Relaxed structures from a DFT study of interstitial Na at the Si core of the 90° Shockley partial in SiC (F-43m)

They can include metastable forms and reference structures, such as a clean host or a free molecule. Learned potentials proposed many of the starting structures, and made any amorphous part.

The defect in the dipole's cell (C288NaSi288, charge +3), relaxed in r2SCAN:
577
Lattice="15.0888 -15.1411 0.0158 16.9147 15.1411 -0.0209 0 0 12.3218" pbc="T T T"
Si 17.432 -12.267 0.02
C 12.053 -10.412 0.011
Si 13.83 -9.773 0.011
Si 19.138 -9.725 0.017
C 8.446 -7.88 0.018
C 13.825 -7.88 0.011
C 19.137 -7.863 0.012
Si 20.909 -7.252 0.016
Si 10.245 -7.247 0.015
Si 15.608 -7.249 0.01
C 15.649 -5.361 0.009
C 20.931 -5.384 0.013
C 10.279 -5.33 0.016
Si 22.704 -4.785 0.028
Si 6.599 -4.707 0.008
Si 12.102 -4.72 0.012
Si 17.438 -4.729 0.008
C 22.756 -2.903 0.025
C 27.844 -2.917 0.005
C 12.213 -2.826 0.017
C 17.546 -2.843 0.004
Si 2.85 -2.22 0.007
Si 14.056 -2.197 0.01
Si 8.321 -2.148 0.036
C 2.551 -0.329 0.015
C 14.313 -0.313 0.013
Si 16.115 0.327 0.001
C 16.288 2.214 0.002
C 27.266 2.159 0.003
C 11.077 2.344 -0.002
Si 18.092 2.844 -0.004
Si 29.035 2.832 -0.009
Si 7.591 2.942 0.015
Si 12.839 2.904 0.002
C 18.159 4.735 0.002
C 23.552 4.683 0.028
C 7.581 4.786 0.008
C 12.87 4.764 0.007
Si 25.352 5.328 0.004
Si 9.35 5.392 0.009
Si 14.636 5.38 0.004
Si 19.955 5.352 0.004
C 9.342 7.239 0.01
C 14.636 7.255 0.007
C 19.969 7.253 0.001
Si 11.107 7.854 0.026
Si 16.401 7.885 0
Si 21.757 7.879 0.005
C 16.359 9.772 -0.006
C 21.731 9.788 -0.007
Si 12.827 10.355 0.006
Si 18.119 10.399 -0.01
C 7.801 -0.279 0.098
Si 23.547 2.755 0.064
C 11.082 9.713 0.05
Si 24.525 -2.324 0.17
C 25.059 -0.5 0.603
C 26.589 -0.493 1.313
C 13.047 -12.934 1.542
Si 14.799 -12.289 1.547
C 14.735 -10.403 1.549
C 20.026 -10.357 1.542
C 16.492 -7.881 1.549
C 18.296 -5.367 1.549
C 7.549 -5.3 1.546
Si 9.367 -4.678 1.536
C 20.156 -2.87 1.542
C 3.805 -2.83 1.547
C 9.401 -2.743 1.512
Si 5.57 -2.151 1.54
Si 11.307 -2.157 1.516
Si 16.71 -2.204 1.543
C 22.177 -0.383 1.489
C 5.167 -0.275 1.482
C 11.583 -0.271 1.486
C 16.947 -0.319 1.529
Si 3.402 0.344 1.526
Si 13.447 0.345 1.52
Si 18.774 0.311 1.501
Si 30.157 0.314 1.505
C 3.247 2.233 1.523
C 13.639 2.223 1.542
C 18.967 2.2 1.53
Si 26.265 2.727 1.55
Si 20.802 2.803 1.534
Si 4.964 2.927 1.523
Si 10.206 2.911 1.547
Si 15.432 2.851 1.54
C 15.495 4.736 1.544
C 20.85 4.709 1.542
C 26.244 4.668 1.538
Si 6.695 5.411 1.54
Si 11.991 5.375 1.55
Si 17.278 5.366 1.541
C 17.29 7.257 1.54
C 22.669 7.251 1.548
Si 13.748 7.87 1.549
Si 19.069 7.883 1.539
C 13.712 9.746 1.549
C 19.036 9.781 1.532
Si 15.458 10.391 1.535
Si 20.811 10.413 1.532
C 15.366 12.279 1.519
Si 17.097 12.926 1.517
C 16.877 14.821 1.508
Si 11.129 -9.805 1.554
Si 16.497 -9.762 1.552
C 11.133 -7.887 1.555
C 21.778 -7.883 1.557
Si 12.931 -7.253 1.553
Si 23.55 -7.289 1.561
Si 7.544 -7.24 1.559
Si 18.261 -7.242 1.553
C 12.972 -5.351 1.555
C 23.544 -5.446 1.565
Si 20.072 -4.751 1.552
Si 25.293 -4.837 1.628
Si 14.78 -4.729 1.551
C 14.89 -2.838 1.552
Si 21.931 -2.272 1.555
Si 26.964 -2.329 1.553
C 8.438 2.32 1.567
C 10.216 4.767 1.551
Si 22.656 5.324 1.567
C 11.987 7.236 1.561
C 25.264 -2.995 1.715
C 24.387 2.108 1.655
Si 8.111 0.517 1.806
Si 23.924 0.231 1.868
C 29.267 -0.337 3.001
Si 21.349 0.268 3.019
Si 27.392 0.265 2.958
Si 5.996 0.521 2.953
C 15.709 -12.923 3.082
Si 17.449 -12.274 3.083
C 12.049 -10.421 3.089
C 17.393 -10.397 3.089
Si 13.828 -9.778 3.087
Si 19.143 -9.746 3.092
C 8.443 -7.883 3.097
C 13.825 -7.885 3.089
C 19.133 -7.883 3.092
Si 15.608 -7.252 3.089
Si 20.897 -7.267 3.097
Si 10.238 -7.238 3.093
C 15.651 -5.365 3.087
C 20.907 -5.416 3.093
C 10.259 -5.306 3.091
Si 22.673 -4.844 3.098
Si 6.649 -4.652 3.085
Si 12.083 -4.703 3.088
Si 17.438 -4.732 3.087
C 22.68 -3.02 3.091
C 27.846 -2.905 3.1
C 12.155 -2.792 3.086
C 17.545 -2.848 3.081
C 6.643 -2.664 3.072
Si 2.856 -2.202 3.076
Si 14.024 -2.192 3.083
Si 19.336 -2.224 3.08
Si 8.593 -2.147 3.098
C 2.611 -0.307 3.065
C 9.106 -0.303 3.138
C 14.247 -0.305 3.077
C 19.555 -0.337 3.056
Si 0.802 0.327 3.061
Si 16.096 0.328 3.068
Si 10.868 0.362 3.078
C 11.018 2.236 3.087
C 16.284 2.213 3.076
C 21.664 2.156 3.096
C 27.24 2.164 3.062
C 5.822 2.364 3.069
Si 18.093 2.84 3.072
Si 29.023 2.821 3.057
Si 12.803 2.861 3.085
Si 7.569 2.984 3.078
C 12.847 4.735 3.091
C 18.161 4.735 3.078
C 23.548 4.681 3.127
C 7.58 4.814 3.094
Si 25.352 5.324 3.086
Si 9.35 5.404 3.086
Si 14.625 5.365 3.085
Si 19.96 5.354 3.081
C 9.342 7.249 3.091
C 14.63 7.244 3.087
C 19.978 7.264 3.078
Si 11.111 7.849 3.107
Si 16.397 7.881 3.08
Si 21.772 7.896 3.083
C 11.091 9.698 3.132
C 16.359 9.769 3.075
C 21.763 9.828 3.071
Si 12.826 10.357 3.095
Si 18.12 10.402 3.069
C 18.022 12.296 3.057
Si 14.457 12.915 3.051
Si 23.535 2.755 3.184
Si 24.36 -2.348 3.267
C 23.849 -0.514 3.73
C 22.313 -0.503 4.404
C 26.734 -0.38 4.545
C 13.032 -12.936 4.616
Si 14.793 -12.292 4.616
C 14.731 -10.405 4.627
C 20.03 -10.356 4.642
Si 11.147 -9.782 4.63
Si 16.495 -9.764 4.625
C 11.143 -7.874 4.629
C 16.49 -7.884 4.63
C 21.78 -7.875 4.643
Si 23.551 -7.279 4.648
Si 7.544 -7.241 4.637
Si 12.936 -7.247 4.626
Si 18.259 -7.246 4.63
C 18.292 -5.374 4.629
C 7.549 -5.299 4.632
C 12.975 -5.347 4.622
Si 20.066 -4.765 4.631
Si 9.37 -4.685 4.648
Si 14.782 -4.728 4.623
C 20.143 -2.895 4.623
C 3.825 -2.814 4.609
C 14.89 -2.837 4.615
Si 21.913 -2.328 4.613
Si 26.958 -2.272 4.63
Si 16.707 -2.203 4.616
Si 5.601 -2.146 4.595
C 16.932 -0.317 4.605
C 5.311 -0.246 4.564
Si 13.459 0.347 4.641
Si 18.748 0.316 4.596
Si 30.131 0.311 4.556
Si 3.463 0.356 4.567
Si 8.44 0.508 4.631
C 3.259 2.236 4.608
C 13.643 2.225 4.627
C 18.953 2.205 4.615
C 8.436 2.311 4.634
Si 20.781 2.818 4.619
Si 26.336 2.806 4.635
Si 4.973 2.927 4.616
Si 10.228 2.928 4.624
Si 15.436 2.852 4.619
C 15.497 4.737 4.624
C 20.843 4.72 4.626
C 26.28 4.712 4.621
C 10.216 4.773 4.626
Si 22.649 5.336 4.648
Si 6.696 5.419 4.631
Si 11.995 5.378 4.635
Si 17.281 5.366 4.62
C 11.988 7.236 4.644
C 17.293 7.258 4.62
C 22.666 7.258 4.629
Si 13.751 7.869 4.629
Si 19.073 7.885 4.618
C 13.715 9.741 4.628
C 19.042 9.787 4.609
Si 15.459 10.394 4.613
Si 20.82 10.42 4.607
C 15.364 12.284 4.596
Si 17.096 12.927 4.589
C 16.863 14.821 4.558
C 23.547 -5.43 4.651
Si 25.303 -4.825 4.686
C 25.279 -2.975 4.74
C 9.405 -2.752 4.679
Si 11.313 -2.159 4.656
C 11.602 -0.267 4.673
C 24.559 2.142 4.739
Si 24.988 0.258 4.953
Si 21.522 0.26 6.045
Si 17.439 -12.267 6.144
Si 2.865 -2.217 6.139
C 2.598 -0.324 6.081
C 19.643 -0.338 6.095
C 29.36 -0.338 6.118
Si 0.778 0.329 6.111
Si 16.117 0.327 6.145
Si 27.562 0.264 6.078
Si 6.035 0.399 6.15
C 21.696 2.158 6.136
Si 29.036 2.833 6.149
Si 18.124 10.403 6.148
C 18.027 12.298 6.133
Si 14.466 12.908 6.138
C 15.704 -12.922 6.155
C 12.053 -10.412 6.172
C 17.393 -10.392 6.167
Si 13.831 -9.773 6.168
Si 19.14 -9.724 6.166
C 8.446 -7.88 6.178
C 13.825 -7.88 6.168
C 19.137 -7.863 6.173
Si 10.245 -7.25 6.172
Si 15.608 -7.249 6.168
Si 20.909 -7.25 6.181
C 15.649 -5.361 6.166
C 20.931 -5.383 6.178
C 10.281 -5.335 6.168
Si 22.704 -4.785 6.189
Si 6.601 -4.708 6.169
Si 12.102 -4.722 6.165
Si 17.438 -4.729 6.166
C 22.756 -2.902 6.187
C 27.845 -2.916 6.167
C 6.525 -2.799 6.161
C 12.214 -2.826 6.157
C 17.546 -2.843 6.157
Si 8.332 -2.175 6.163
Si 14.058 -2.197 6.157
Si 19.346 -2.219 6.152
C 7.807 -0.297 6.159
C 14.315 -0.312 6.15
C 16.289 2.214 6.158
C 27.266 2.159 6.164
C 5.873 2.276 6.155
C 11.082 2.355 6.176
Si 18.092 2.845 6.155
Si 23.547 2.755 6.224
Si 12.847 2.909 6.17
Si 7.589 2.954 6.179
C 18.159 4.736 6.161
C 23.552 4.683 6.188
C 7.582 4.792 6.166
C 12.872 4.768 6.174
Si 25.352 5.328 6.165
Si 9.351 5.397 6.17
Si 14.64 5.383 6.167
Si 19.956 5.353 6.165
C 9.342 7.242 6.17
C 14.639 7.257 6.169
C 19.97 7.255 6.161
Si 11.108 7.856 6.187
Si 16.403 7.888 6.16
Si 21.758 7.881 6.165
C 11.083 9.715 6.211
C 16.363 9.776 6.154
C 21.733 9.791 6.153
Si 12.828 10.356 6.167
Si 24.525 -2.324 6.331
Si 10.964 0.514 6.28
C 25.058 -0.5 6.765
C 26.589 -0.493 7.474
Si 8.887 0.525 7.453
C 9.454 -2.738 7.644
C 22.175 -0.381 7.649
Si 3.338 0.342 7.59
Si 4.965 2.956 7.649
C 13.05 -12.932 7.701
Si 14.8 -12.285 7.698
C 14.736 -10.401 7.707
C 20.024 -10.348 7.703
Si 11.129 -9.804 7.714
Si 16.498 -9.761 7.707
C 11.133 -7.885 7.715
C 16.492 -7.88 7.71
C 21.78 -7.892 7.722
Si 12.933 -7.256 7.711
Si 23.548 -7.29 7.722
Si 7.549 -7.238 7.72
Si 18.26 -7.241 7.712
C 12.975 -5.355 7.709
C 18.295 -5.365 7.709
C 23.544 -5.447 7.726
C 7.558 -5.292 7.707
Si 9.384 -4.683 7.688
Si 14.783 -4.73 7.707
Si 20.071 -4.749 7.714
C 20.154 -2.868 7.703
C 3.807 -2.828 7.702
C 14.897 -2.838 7.701
Si 21.929 -2.271 7.716
Si 26.964 -2.329 7.714
Si 5.572 -2.185 7.698
Si 11.385 -2.162 7.684
Si 16.717 -2.2 7.696
C 5.208 -0.265 7.671
C 11.785 -0.3 7.723
C 16.968 -0.316 7.672
Si 13.55 0.336 7.707
Si 18.784 0.313 7.653
Si 30.166 0.317 7.66
C 3.248 2.234 7.68
C 13.663 2.224 7.706
C 18.973 2.202 7.687
C 8.465 2.309 7.693
Si 26.266 2.727 7.71
Si 20.805 2.805 7.693
Si 15.447 2.856 7.703
Si 10.227 2.961 7.719
C 15.503 4.74 7.705
C 20.853 4.712 7.702
C 26.245 4.669 7.699
C 10.225 4.798 7.718
Si 22.659 5.326 7.727
Si 6.702 5.398 7.707
Si 12.001 5.389 7.716
Si 17.284 5.37 7.702
C 11.991 7.245 7.723
C 17.293 7.261 7.702
C 22.672 7.256 7.708
Si 13.752 7.877 7.711
Si 19.072 7.885 7.7
C 13.716 9.752 7.71
C 19.039 9.785 7.693
Si 15.463 10.397 7.694
Si 20.814 10.409 7.69
C 15.373 12.285 7.679
Si 17.107 12.931 7.671
C 16.905 14.828 7.654
Si 25.293 -4.837 7.789
C 24.387 2.108 7.815
C 25.264 -2.995 7.876
Si 23.922 0.232 8.029
Si 27.394 0.266 9.117
C 15.704 -12.914 9.242
Si 17.437 -12.264 9.247
C 12.05 -10.42 9.25
C 17.392 -10.395 9.25
Si 13.828 -9.777 9.248
Si 15.608 -7.25 9.25
C 15.65 -5.362 9.248
Si 12.098 -4.714 9.25
Si 17.437 -4.729 9.249
C 12.197 -2.817 9.247
C 17.542 -2.843 9.243
C 6.651 -2.666 9.242
Si 2.869 -2.219 9.237
Si 14.064 -2.189 9.244
Si 19.335 -2.22 9.241
C 2.646 -0.289 9.221
C 14.368 -0.308 9.237
C 19.555 -0.333 9.218
C 29.277 -0.335 9.159
Si 0.789 0.349 9.217
Si 16.154 0.328 9.229
Si 21.349 0.27 9.18
Si 5.106 0.686 9.217
C 11.039 2.245 9.249
C 16.305 2.216 9.237
C 27.242 2.165 9.222
C 5.79 2.336 9.234
Si 18.105 2.845 9.233
Si 29.024 2.823 9.217
Si 12.824 2.867 9.248
C 7.572 4.74 9.248
C 18.168 4.739 9.239
Si 25.353 5.326 9.247
Si 14.633 5.37 9.246
Si 19.964 5.357 9.243
C 14.634 7.25 9.248
C 19.982 7.267 9.239
Si 16.401 7.885 9.241
Si 21.775 7.898 9.245
C 16.363 9.777 9.236
C 21.766 9.832 9.233
Si 18.124 10.404 9.23
C 18.028 12.311 9.217
Si 14.461 12.917 9.21
Si 19.139 -9.741 9.254
C 8.446 -7.88 9.258
C 13.825 -7.884 9.25
C 19.131 -7.881 9.253
Si 20.898 -7.271 9.258
Si 10.241 -7.236 9.255
C 20.907 -5.418 9.255
C 10.266 -5.298 9.254
Si 22.673 -4.845 9.259
Si 6.659 -4.651 9.25
C 22.679 -3.021 9.252
C 27.848 -2.904 9.261
Si 8.75 -2.156 9.252
Na 7.076 -0.323 9.278
C 9.19 -0.269 9.256
Si 10.99 0.352 9.254
C 21.665 2.158 9.257
Si 23.536 2.756 9.345
Si 7.601 2.869 9.255
C 12.857 4.741 9.252
C 23.55 4.683 9.288
Si 9.339 5.396 9.251
C 9.332 7.244 9.253
Si 11.107 7.847 9.268
C 11.089 9.697 9.293
Si 12.826 10.358 9.255
Si 24.359 -2.348 9.428
C 23.848 -0.514 9.891
C 22.311 -0.502 10.566
C 26.735 -0.38 10.704
Si 30.132 0.313 10.718
C 16.876 14.827 10.721
C 13.031 -12.935 10.778
Si 14.789 -12.288 10.786
C 14.731 -10.404 10.789
C 20.024 -10.35 10.805
Si 11.148 -9.781 10.792
Si 16.494 -9.762 10.791
C 11.143 -7.871 10.792
C 16.489 -7.883 10.791
C 21.781 -7.89 10.798
Si 23.549 -7.283 10.811
Si 7.548 -7.237 10.799
Si 12.938 -7.248 10.791
Si 18.257 -7.245 10.792
C 12.978 -5.351 10.79
C 18.29 -5.372 10.79
C 23.546 -5.432 10.812
C 7.558 -5.291 10.796
Si 20.065 -4.764 10.791
Si 25.302 -4.826 10.848
Si 9.382 -4.676 10.819
Si 14.783 -4.727 10.789
C 20.141 -2.893 10.785
C 3.801 -2.831 10.779
C 14.896 -2.836 10.788
Si 21.912 -2.328 10.775
Si 26.958 -2.272 10.791
Si 5.565 -2.189 10.778
Si 11.386 -2.158 10.811
Si 16.713 -2.199 10.785
C 5.197 -0.265 10.764
C 11.801 -0.303 10.767
C 16.951 -0.314 10.784
Si 13.554 0.334 10.775
Si 18.757 0.318 10.766
C 3.246 2.234 10.779
C 13.665 2.223 10.785
C 18.958 2.207 10.779
C 8.46 2.303 10.814
Si 20.784 2.819 10.782
Si 26.337 2.807 10.796
Si 15.448 2.855 10.779
Si 4.966 2.952 10.822
Si 10.221 2.954 10.782
C 15.503 4.739 10.784
C 20.845 4.722 10.788
C 26.281 4.713 10.782
C 10.223 4.792 10.782
Si 22.652 5.338 10.809
Si 6.703 5.397 10.787
Si 11.998 5.386 10.793
Si 17.285 5.367 10.781
C 11.991 7.242 10.804
C 17.293 7.258 10.78
C 22.669 7.262 10.79
Si 13.752 7.872 10.79
Si 19.072 7.882 10.779
C 13.717 9.744 10.788
C 19.037 9.782 10.771
Si 15.46 10.396 10.775
Si 20.812 10.406 10.772
C 15.366 12.287 10.757
Si 17.098 12.931 10.754
C 25.279 -2.976 10.901
C 9.448 -2.727 10.865
Si 3.333 0.342 10.854
C 24.559 2.142 10.9
Si 24.988 0.259 11.112
Si 8.887 0.521 11.113
Si 21.522 0.259 12.21
Si 27.561 0.264 12.238
Si 10.953 0.5 12.199
C 15.697 -12.923 12.323
C 17.39 -10.39 12.33
C 6.517 -2.8 12.32
Si 19.346 -2.219 12.317
C 19.643 -0.338 12.266
C 29.359 -0.339 12.278
Si 0.757 0.327 12.309
Si 6.014 0.386 12.296
C 21.696 2.158 12.299
C 5.869 2.269 12.317
C 18.017 12.291 12.298
Si 14.465 12.907 12.299
